Computed values

Q: What does LAK on r2SCAN geometries give for an O atom (bonded to 2 Ga and 1 Zn at 1.83 to 2.03 Å) in a-Ga-Zn-O (cation ratio Ga:Zn = 5:1) (defect-free, melt-quenched sample 3) (remark: such values missed their lab check; a learned potential made the glass)?
A: The ¹⁷O quadrupole coupling C_Q (eQV_zz/h) is 5.32 MHz.

Task: estimate the HSE06 on r2SCAN geometries result for an O atom (bonded to 4 Zn; 2.95 Å from the defect) at an O vacancy holding one H (charge +1; as H on metal; the missing O was bonded to 2 In and 2 Zn; nearest metals Zn at 1.9 Å, In at 2.2 Å, In at 2.4 Å, Zn at 2.7 Å and Zn at 3.6 Å) in a-In-Zn-O (cation ratio In:Zn = 1:5) (remark: such values missed their lab check; a learned potential made the glass).
Answer: ¹⁷O quadrupole coupling C_Q (eQV_zz/h) -1.87 MHz

Task: estimate the r2SCAN with semicore states result for an O atom (bonded to 3 Ga at 1.86 to 2.10 Å) in amorphous mixed oxide of indium, gallium and zinc in the atomic proportions 2:3:1 (defect-free, melt-quenched sample 4) (remark: such values missed their lab check; a learned potential made the glass; the sign means little, as η is near 1).
Answer: ¹⁷O quadrupole coupling C_Q (eQV_zz/h) 3.95 MHz

Task: estimate the LAK on r2SCAN geometries result for an O atom (bonded to 3 In and 1 Ga; 2.86 Å from the defect) at an O vacancy holding two H (charge +2; as one H on metal and a hydroxyl; the missing O was bonded to 2 In and 2 Ga; nearest metals Ga at 1.9 Å, In at 2.2 Å, In at 2.3 Å, Ga at 3.3 Å and Ga at 3.5 Å) in a-In-Ga-O (cation ratio In:Ga = 2:1) (remark: such values missed their lab check; a learned potential made the glass).
Answer: ¹⁷O quadrupole coupling C_Q (eQV_zz/h) -3.09 MHz

Q: What does LAK on r2SCAN geometries give for an O atom (bonded to 3 Ga; 2.59 Å from the defect) at an O vacancy with one H 2.2 Å away (charge -1; as H on metal; the missing O was bonded to 3 Ga; the metals nearest to the vacant site are Ga at 1.5 Å, Ga at 1.6 Å, Ga at 2.2 Å, In at 3.2 Å and Ga at 3.4 Å) in a-In-Ga-O (cation ratio In:Ga = 1:5) (remark: such values missed their lab check; a learned potential made the glass; metals trap two of the electrons, and in HSE06 such forms are almost never as stable as charge +1)?
A: The ¹⁷O quadrupole coupling C_Q (eQV_zz/h) is 5.82 MHz.

Q: What does LAK on r2SCAN geometries give for an O atom (bonded to 3 Ga; 3.05 Å from the defect) at interstitial H (charge +1; as a hydroxyl; nearest metals Ga at 2.4 Å, Ga at 2.5 Å, Ga at 3.0 Å, Ga at 3.1 Å and Ga at 3.2 Å) in amorphous Ga2O3 (remark: such values missed their lab check; a learned potential made the glass)?
A: The ¹⁷O quadrupole coupling C_Q (eQV_zz/h) is 5.52 MHz.

Q: What does HSE06 on r2SCAN geometries give for an O atom (bonded to 1 In, 1 Ga and 1 Zn; to 2 In, 1 Ga and 1 Zn without the defect; 2.95 Å from the defect) at an O vacancy (charge +2; the missing O was bonded to 1 In, 1 Ga and 2 Zn; nearest metals Zn at 1.9 Å, Ga at 2.2 Å, In at 2.6 Å, Zn at 2.7 Å and Zn at 3.0 Å) in a-InGaZnO4 at a low density of 4.75 g/cm³ (remark: such values missed their lab check; a learned potential made the glass; includes a lasting rearrangement of the glass)?
A: The ¹⁷O quadrupole coupling C_Q (eQV_zz/h) is 4.32 MHz.

Q: What does HSE06 on r2SCAN geometries give for an O atom (bonded to 1 In and 2 Ga; 3.66 Å from the defect) at interstitial H (charge -1; as H on metal; nearest metals Ga at 1.7 Å, In at 1.9 Å, Ga at 2.9 Å, Ga at 3.0 Å and In at 3.5 Å) in a-In-Ga-O (cation ratio In:Ga = 1:1) (remark: such values missed their lab check; a learned potential made the glass; usually not the lowest form at this charge)?
A: The ¹⁷O quadrupole coupling C_Q (eQV_zz/h) is 5.29 MHz.

Task: estimate the HSE06 on r2SCAN geometries result for an O atom (bonded to 4 In; 2.80 Å from the defect) at an O vacancy holding one H (charge +1; as H on metal; the missing O was bonded to 3 In; nearest metals In at 1.7 Å, In at 2.0 Å, In at 3.3 Å, Zn at 3.5 Å and In at 3.6 Å) in a-In-Zn-O (cation ratio In:Zn = 2:1) (remark: such values missed their lab check; a learned potential made the glass; includes a lasting rearrangement of the glass).
Answer: ¹⁷O quadrupole coupling C_Q (eQV_zz/h) 2.45 MHz

Q: What does LAK on r2SCAN geometries give for an O atom (bonded to 3 In; 3.15 Å from the defect) at an O vacancy (charge +2; the missing O was bonded to 4 In; nearest metals In at 2.2 Å, In at 2.5 Å, In at 2.5 Å, In at 2.6 Å and In at 3.1 Å) in amorphous mixed oxide of indium, gallium and zinc in the atomic proportions 4:1:1 (remark: such values missed their lab check; a learned potential made the glass)?
A: The ¹⁷O quadrupole coupling C_Q (eQV_zz/h) is 4.01 MHz.

Task: estimate the r2SCAN with semicore states result for an O atom (bonded to 1 In and 2 Ga at 1.80 to 2.08 Å) in amorphous In-Ga oxide (In:Ga = 1:2) (defect-free, quenched sample 7) (remark: such values missed their lab check; a learned potential made the glass).
Answer: ¹⁷O quadrupole coupling C_Q (eQV_zz/h) 4.94 MHz

Q: What does HSE06 on r2SCAN geometries give for an O atom (bonded to 3 Ga; 3.87 Å from the defect) at interstitial H (charge +1; as a hydroxyl; nearest metals Ga at 2.2 Å, Ga at 2.4 Å, Ga at 2.6 Å, Ga at 3.1 Å and Zn at 3.3 Å) in a-Ga-Zn-O (cation ratio Ga:Zn = 2:1) (remark: such values missed their lab check; a learned potential made the glass)?
A: The ¹⁷O quadrupole coupling C_Q (eQV_zz/h) is 5.15 MHz.

Task: estimate the HSE06 on r2SCAN geometries result for an O atom (bonded to 4 In; 3.07 Å from the defect) at an O vacancy (charge +2; the missing O was bonded to 4 In; nearest metals In at 2.1 Å, In at 2.1 Å, In at 2.6 Å, In at 3.0 Å and In at 3.5 Å) in In2O3 in the amorphous phase (remark: such values missed their lab check; a learned potential made the glass).
Answer: ¹⁷O quadrupole coupling C_Q (eQV_zz/h) 1.99 MHz

Task: estimate the r2SCAN result for an O atom (bonded to 3 In and 1 Zn; 3.96 Å from the defect) at interstitial H (charge +1; as a hydroxyl; nearest metals In at 2.5 Å, Zn at 2.5 Å, Zn at 2.8 Å, In at 2.9 Å and In at 3.0 Å) in amorphous mixed oxide of indium, gallium and zinc in the atomic proportions 3:2:1 (remark: such values missed their lab check; a learned potential made the glass).
Answer: ¹⁷O quadrupole coupling C_Q (eQV_zz/h) -1.48 MHz and asymmetry parameter of the nuclear quadrupole interaction 0.31

Q: What does LAK on r2SCAN geometries give for an O atom (bonded to 2 In, 1 Ga and 1 Zn; 3.28 Å from the defect) at interstitial H (charge +1; as a hydroxyl; nearest metals In at 2.5 Å, In at 2.6 Å, In at 2.7 Å, Ga at 2.7 Å and Zn at 3.0 Å) in amorphous mixed oxide of indium, gallium and zinc in the atomic proportions 5:1:6 (remark: such values missed their lab check; a learned potential made the glass)?
A: The ¹⁷O quadrupole coupling C_Q (eQV_zz/h) is -2.09 MHz.

Q: What does LAK on r2SCAN geometries give for an O atom (bonded to 2 Ga and 2 Zn at 1.91 to 2.07 Å) in amorphous In-Ga-Zn oxide (In:Ga:Zn = 1:4:1) (defect-free, quenched sample 5) (remark: such values missed their lab check; a learned potential made the glass)?
A: The ¹⁷O quadrupole coupling C_Q (eQV_zz/h) is 4.14 MHz.